DFT results

compound & symmetry & system & experiment & functional & remark & result \\
\hline
hexagonal silver fluoride & P6_3/mmc & - & AgF (Fm-3m): cohesive energy = 571 kJ/mol (heats of formation); AgF (rock salt (B1), Fm-3m): density = 7.076 g/cm³ & r2SCAN+rVV10 & - & density 7.66 g/cm³; energy above competing phases -23 meV/atom; cohesive energy 3.20 eV/atom \\
monoclinic Lu3TaO4N2 & P2_1 & - & - & DFT-HSE06 & - & energy of formation -2.8 eV per atom \\
monoclinic zirconium monobromide & C2/m & - & - & DFT-PBE & - & energy above competing phases 147 meV/atom; states at Fermi level 0.54 per eV per atom \\
tetragonal Yb4Sb2O & I4/mmm & - & - & DFT-r2SCAN & - & calculated band gap 0.0 eV \\
orthorhombic SrMn2O3 & Immm & - & - & r2SCAN+U & - & largest atomic moment 3.99 μB; magnetisation 0.00 T; lead of parallel spins over the best other order -107 meV per magnetic atom \\
tetragonal BaSr2BN3 & P4/mmm & - & - & r2SCAN+rVV10 & - & energy of formation -1.1 eV per atom \\
rhombohedral Li3LaCrN3 & R-3 & - & - & DFT-r2SCAN & - & calculated band gap 0.6 eV \\
rhombohedral thallium indium disulfide & R-3m & - & - & rev-vdW-DF2 & - & net moment 0.0 μB per atom \\
monoclinic InGaTe2 & Cm & - & - & DD-r2SCANH with spin-orbit coupling & - & calculated band gap 1.3 eV \\
Ba2AuAsF2 & P63/mmc & - & - & DFT-HSE06 & - & calculated band gap 0.1 eV \\
ScTaRe2 & Fm-3m & - & - & DFT-r2SCAN & - & net moment 0.0 μB per atom \\
KLaMg7As6 & R3 & - & - & DFT-r2SCAN & - & net moment 0.0 μB per atom \\
VFe2Al5 & I4/mmm & - & - & DFT-r2SCAN & - & volume 14 Å³ per atom \\
TaMnFe & Imma & double counting: fixed, kelvin: 600 & - & PBEsol+DMFT at 600 K with a fixed double counting & - & magnetic ions' share of the states at the poorer edge of the gap by DMFT, taken as 0 if there is no gap or a wide band sets it 0.0 % \\
KFe3O6·2H2O & P1 & - & - & r2SCAN+U & the magnetic order is undecided & net moment 0.4 μB per atom \\
monoclinic Rb4Bi5Se10 & C2/m & - & - & r2SCAN+rVV10 & - & energy of formation -0.8 eV per atom \\
hexagonal TaNbS4 & P-6m2 & - & - & rev-vdW-DF2 & - & energy of formation -1.1 eV per atom \\
Y3Zn & Pm-3m & - & - & DFT-r2SCAN & - & shear modulus 21 GPa; Young's modulus 56 GPa \\
triclinic LiMoNF5 & P-1 & - & - & DFT-r2SCAN & - & volume 14 Å³ per atom \\
tetragonal Mg2CoPd5B2 & P4/mbm & - & - & DFT-r2SCAN & - & density 8.24 g/cm³; cohesive energy 4.45 eV/atom; states at Fermi level 0.365 per eV per atom \\
orthorhombic titanium monoselenide & Pnma & - & - & DFT-PBE & - & density 5.98 g/cm³; energy above competing phases 26 meV/atom; cohesive energy 5.07 eV/atom; states at Fermi level 0.56 per eV per atom \\
TiMnP & Pnma & - & - & DFT-r2SCAN & - & shear modulus 123 GPa; Young's modulus 295 GPa \\
trigonal Cs4Fe2O3S2 & P-3m1 & - & - & r2SCAN+rVV10 & - & net moment 0.0 μB per atom \\
PbMoO(BO3) & Pmc21 & - & - & DFT-r2SCAN & - & energy of formation -2.0 eV per atom \\